bilayer of GaSe-type Ga2SSe (S-Ga-Ga-Se from the bottom) on HfS2 in AbC AbbA stacking, site order bottom to top, uppercase = anion, coherently strained layers / optB86b-vdW (remark: not checked against measurements; sensitive to the choice of valence shells) / interlayer spacing between the facing atomic planes: 3.004 Å
AbC/AbC-stacked HfSSe over HfS2 (S, Hf and Se planes from the bottom up), site order bottom to top, uppercase = anion, coherently strained layers / optB86b-vdW (remark: not checked against measurements; sensitive to the choice of valence shells) / interlayer spacing between the facing atomic planes: 2.954 Å